| formula | space group | system | functional | remark | surface energy γ [J/m²] |
|---|---|---|---|---|---|
| potassium samarium palladium oxide KSmPdO3 | No. 12 | (100) face, d_slab = 6.3 Å | r2SCAN | doubtful: it includes the strain energy of another functional's geometry | 0.6 |
| ScZr2Co intermetallic | No. 62 | (100) face, d_slab = 9.2 Å | LDA | doubtful: it includes the strain energy of another functional's geometry | 2.0 |
| CaHf4Zn5 intermetallic | No. 123 | (110) face, d_slab = 7.0 Å | HSEsol | doubtful: it includes the strain energy of another functional's geometry | 1.6 |
| BeHgZnTe3 | Imm2 | (010) surface, 6.4 Å film | LDA | doubtful: it includes the strain energy of another functional's geometry | 0.5 |
| Fr2Se | Fm-3m | (110) surface, 11.9 Å film | GAM | - | 0.2 |
| La2NBi | No. 129 | (100) face, d_slab = 7.2 Å | PET-OMat-S (machine-learned potential) | - | 0.7 |
| CdS | R3m | (11-20) surface, 8.2 Å film | HSE06 | - | 0.4 |
| ZrTiCu intermetallic | No. 129 | (100) face, d_slab = 7.6 Å | HSE06 | doubtful: it includes the strain energy of another functional's geometry | 2.1 |